Sr4TaNbN2O6 [#38]; SevenNet-0+D3(BJ) (machine-learned potential) (remark: without LO-TO splitting); highest zone-center phonon: 849 cm⁻¹
Ba3CaGe2O9 [#164]; MACE-MPA-0 (machine-learned potential); formation energy: -2.3 eV per atom
FePd2Au [#123], spins up-up-down; PBEsol; mean distance to the nearest neighbour: 2.642 Å
Pb6CdS7 [#139], -0.5% biaxial strain in the (001) plane; r2SCAN; energy relative to the unstrained cell: 0.656 meV/atom; mean in-plane stress, positive in tension: -0.717 GPa
Ni2Ag4Cu3Sn3 [P3m1]; r2SCAN; density of states within about 0.4 eV of the Fermi level: 0.367 states/eV per atom
Pb2In2S3Po2 [#164], +0.8% biaxial strain in the (0001) plane; rVV10; volume: 30 Å³ per atom
FePb2C6As6 [P-31m]; r2SCAN (remark: doubtful: it includes the strain energy of another functional's geometry); formation energy: 1.2 eV per atom
ScHfAu4Si2 [#38], on the lattice of ScHfPt4Si2; r²SCAN+rVV10; density of states within about 0.2 eV of the Fermi level: 0.263 states/eV per atom